First-principles data

| compound | symmetry | method | remark | energy difference ΔE with respect to the Cm phase [meV atom⁻¹] |
|---|---|---|---|---|
| 2H-SiGe | - | DFT (PBE) | - | 21.90 |
| MgZnO2 | P3m1 | rigid-ion Morse (force field) | - | 0.79 |
| 3C-SiC | F-43m | DFT (PBE) | - | -582.8 |
| In2PAs | R3m | GFN1-xTB (tight binding) | - | 2.04 |
| GeC | P-6m2 | revPBE | doubtful: it includes the strain energy of another functional's geometry | 825.3 |
| SnGe | P6_3mc | DFT (PBE) | - | -32.46 |
| SiO2 | I4_1/amd | MACE-MPA-0 (machine-learned potential) | - | 254.4 |